Computed values

At the MACE-MPA-0 (machine-learned potential) level, Ga<sub>2</sub>ZnInBa (space group F222) shows a max. Γ phonon freq. (computed cell) of 194.0 cm⁻¹.
At the HSE06 level, Pb<sub>3</sub>Sr<sub>2</sub>BaSe<sub>5</sub>S (space group P1) shows a max. Γ phonon freq. (computed cell) of 187.8 cm⁻¹ and a mixing enthalpy with respect to C2/m BaSr<sub>2</sub>Pb<sub>3</sub>S<sub>6</sub> and C2/m BaSr<sub>2</sub>Pb<sub>3</sub>Se<sub>6</sub> of 3.709 meV per atom.
At the r²SCAN level, KTlCu4Nb2S8 (space group Pm) shows a max. Γ phonon freq. (computed cell) of 444.8 cm⁻¹.
At the r²SCAN level, FeInF<sub>6</sub> (space group P-1) (uniaxial strain ε = -1.5% along [11-20]) shows a max. Γ phonon freq. (computed cell) of 609.6 cm⁻¹ and a largest local spin magnetic moment μ<sub>spin</sub> of 4.189 Bohr magnetons.
According to PBEsol, xenotime-type ScPO<sub>4</sub> has a max. Γ phonon freq. (computed cell) of 1063 cm⁻¹.
At the r²SCAN level, ZrPbO4 (space group I-4m2) shows a max. Γ phonon freq. (computed cell) of 740.6 cm⁻¹.
According to r²SCAN, ordered Ba<sub>1.5</sub>Sr<sub>0.5</sub>HfSe<sub>4</sub> (space group C2) has a max. Γ phonon freq. (computed cell) of 249.8 cm⁻¹.
According to HSE06+D3, CdI2-type CaI2 (space group P-3m1) has a max. Γ phonon freq. (computed cell) of 203.0 cm⁻¹.